lithium gadolinium zinc germanide (LiGdZn$_{2}$Ge$_{2}$) (space group No. 164), (01$\bar{1}$3) facet
functional: r2SCAN meta-GGA
surface energy: 0.89 J/m²

Ag8Sn3RuTe4S8 (space group Fmm2), (113) surface
functional: r²SCAN+rVV10
surface energy: 0.47 J/m²

InMgCuTe$_3$(3 0 1) slab (space group C222$_1$)
functional: r²SCAN+rVV10
surface energy: 0.52 J/m²

Pd$_6$B(1 0 1) slab (space group C2/c)
functional: DFT (PBEsol)
surface energy: 1.79 J/m²

TlSeS$_2$(1 -1 0) slab (space group P1)
functional: r²SCAN+rVV10
surface energy: 0.22 J/m²

HgAg$_2$SiSe$_4$(1 0 0) slab (space group I-4)
functional: r2SCAN meta-GGA
surface energy: 0.29 J/m²

Au$_7$Rb$_3$(0 1 0) slab (space group Cmmm)
functional: r2SCAN meta-GGA
surface energy: 0.48 J/m²

Lu$_2$Se(10-10) slab (space group P6$_3$/mmc)
functional: r2SCAN meta-GGA
surface energy: 0.89 J/m²

CdAg$_2$Pm(2 1 1) slab (space group Fm-3m)
functional: r2SCAN meta-GGA
surface energy: 1.02 J/m²

Mo$_3$RbTe$_3$(21-30) slab (space group P6$_3$/m)
functional: r²SCAN+rVV10
surface energy: 0.33 J/m²

Ba3V2O8 (space group R-3m), (01-15) surface
functional: r²SCAN+rVV10
surface energy: 0.79 J/m²

Mg2Pt5Ge (space group Cmmm), (111) surface
functional: r2SCAN meta-GGA
surface energy: 1.68 J/m²